* surface-hydroxylated (-111)-oriented monoclinic HfO₂ carrying 2.3 terminally bound and 2.3 bridged OH per nm², reaction O-H* + MoO2Cl2 → O-MoO2Cl* + HCl at a full inhibitor layer of (dimethylamino)trimethylsilane (bound by SiMe3(NMe2) + H* → SiC3H9* + C2H7N; 3.1 per nm²), 10 Pa gas pressure, 1.31 nm² cell: transition-state theory on HSE06-D3(BJ)//r²SCAN+rVV10 (remark: not checked against measurements; from a constrained structure, not a true saddle; the products lie above the transition state; with estimated vibrations) log10 of the rate constant of the reaction from the adsorbed state in s⁻¹ (400 °C) 0.7